Compound & Space group & Case & Functional & Remark & Substitution energy [eV] \\
\hline
Nb$_{5}$Se$_{4}$ & I4/m & substitutional S on the Se site, substitution level 1/12 & LDA & doubtful: it includes the strain energy of another functional's geometry & -0.99 \\
CdIn$_{2}$O$_{4}$ & I4$_{1}$/amd & substitutional Na on the Cd site, substitution level 1/4 & r2SCAN+D3(BJ)-ATM & - & 1.31 \\
Nb$_{2}$Mn$_{3}$Pt & P6$_{3}$/mmc & substitutional Pd on the Pt site, substitution level 1/6 & r²SCAN & - & 1.07 \\
Ga4AlN5 & Imm2 & As substituting for N (next to 4 Ga), 1 in 25 & PBEsol & - & 3.10 \\